DFT results

1. Ca6SnO8 (Fm-3m): DFT-LDA elastic constant C44 71.21 GPa, Poisson's ratio (Hill average) 0.235, longitudinal speed of sound in a polycrystal 7.494 km/s, transverse speed of sound in a polycrystal 4.412 km/s, elastic Debye temperature 606.8 K